At the r2SCAN level, a Si dangling bond (backed by two O and one Si) with Al in place of the Si near the interface of SiO2 on Si(001) (model 2) (0.9 angstroms inside the SiO₂ (amorphous) from interface 1) (remark: one site in one model; the defect moves or rebonds away from this site; not checked against measurements) shows a passivation reaction energy (negative if exothermic) exchanging atoms with fcc Al and Si (Fermi level at mid-gap of Si) of -1.45 eV.